{"formula": "La dopant on the Hf site at the 180° (010) domain wall in orthorhombic Pca2_1 Hf₀.₅Zr₀.₅O₂", "case": "tetragonal pattern retained, polar layers in registry, alternating cation planes along c, -2% biaxial strain perpendicular to the polar axis, charge state -1, defect at fractional (0, 0, 0) of the non-polar parent, 53 Å² of wall area per defect, wall motion with oxygen remaining inside its cation tetrahedron", "xc": "r²SCAN on r²SCAN+rVV10 geometries", "remark": "not checked against measurements; the wall slides freely from some places; uncorrected for its images' field, which can attract the wall", "highest overall energy barrier for domain-wall motion past the defect in the easier direction [eV]": 0.475, "overall energy barrier for the domain wall to pass the defect, harder direction [eV]": 0.625}
{"formula": "V_O at the 180° (010) DW in polar o-phase HfO₂ (Pca2_1)", "case": "with the tetragonal pattern kept and the polar layers in register, at -2% biaxial strain across the polar axis, charge +2, defect at (0.25, 0.75, 0.25) of the non-polar parent's cell, 3-fold O site, one defect per 52 Å² of wall, wall moving with oxygen staying in its cation tetrahedron", "xc": "LDA on r²SCAN+rVV10 geometries", "remark": "not checked against measurements; the periodic cell distorts the wall's potential step; the wall slides freely from some places; uncorrected for its images' field, which can attract the wall", "highest overall energy barrier for domain-wall motion past the defect in the easier direction [eV]": 0.948, "overall energy barrier for the domain wall to pass the defect, harder direction [eV]": 1.038}
{"formula": "a vacancy of O at the 180° domain wall on (010) in polar orthorhombic (Pca21) Hf0.5Zr0.5O2", "case": "with the tetragonal pattern kept and the polar layers in register, cations ordered in planes that alternate along c, at -1% biaxial strain across the polar axis, charge 0, defect at (0.25, 0.75, 0.25) of the non-polar parent's cell, 3-fold O site, one defect per 53 Å² of wall, wall moving with oxygen staying in its cation tetrahedron", "xc": "PBEsol on r²SCAN+rVV10 geometries", "remark": "not checked against measurements; the wall slides freely from some places", "highest overall energy barrier for domain-wall motion past the defect in the easier direction [eV]": 0.189, "overall energy barrier for the domain wall to pass the defect, harder direction [eV]": 0.199}